Compound; System; Theory; Remark; Result
sapphire (aluminum oxide); Mg(Al)-Zr(Al), charge +1, spin 1/2, about C1 symmetry, nucleus: Mg with 6 O at 1.89 to 2.37 Å, part of the defect, 2.37 Å from the atom with the most spin; HSE06; -; "²⁵Mg quadrupolar coupling constant CQ 10.8 MHz; η 0.59; Voronoi spin population of the atom 0.005 electrons; PAW-sphere s spin population of the atom -0.001 electrons; atomic d spin population ρd (PAW sphere) 0.001 electrons"
rock-salt magnesia; Ga(Mg) center, charge 0, spin 1/2, about Oh symmetry, nucleus: Mg with 6 O at 2.10 to 2.11 Å, 2.99 Å from the atom with the most spin, mean of 12 alike; PBEsol on HSE06 geometries; this charge is never the stable one; "²⁵Mg quadrupolar coupling constant CQ 1.00 MHz; Voronoi spin population of the atom 0.002 electrons"
2H-aluminum nitride; Mg(Al)-Ti(Al), charge -1, spin 1/2, about Cs symmetry, nucleus: Mg with 4 N at 2.01 to 2.07 Å, part of the defect, 3.0 Å from the atom with the most spin; PBEsol on HSE06 geometries; -; "²⁵Mg quadrupolar coupling constant CQ 6.17 MHz; Voronoi spin population of the atom 0.006 electrons"